Computed values

We ran r2SCAN on HSE06 geometries on V<sub>In</sub> in cubic indium(III) oxide (charge -2, spin 1/2, on the In site with 6 O at a mean 2.19 Å, about C1 symmetry, nucleus: In with 6 O at 2.15 to 2.20 Å, 2.2 Å from the atom with the most spin) (remark: this charge is never the stable one; the isotropic part lacks core polarization) and found that its A<sub>iso</sub>(¹¹⁵In) is -171 MHz and its axial hyperfine parameter b for indium-115 (with A∥ = a + 2b) is -0.56 MHz.
When Al on Ga's site next to a vacancy of Zn in InGaZnO4 in P2/m (Ga and Zn ordered in rows, charge -1, spin 1/2, about C1 symmetry, nucleus: In with 6 O at 2.10 to 2.26 Å, 4.64 Å from the atom with the most spin) is calculated with DFT-HSE06 (remark: this charge is never the stable one; the isotropic part lacks core polarization), the A<sub>iso</sub>(¹¹⁵In) is -16.1 MHz and the axial hyperfine parameter b for indium-115 (with A∥ = a + 2b) is 0.50 MHz.